LiC2HO2(110) slab [P-1], film thickness 8.9 Å; vdW-DF-C09; surface energy γ: 0.42 J/m²
In2Al4P3Sb3 [P3m1]; DFT-LDA; c33: 126.2 GPa; c44: 27.66 GPa; Poisson's ratio (Voigt–Reuss–Hill average): 0.283; empirically estimated Vickers hardness: 4.699 GPa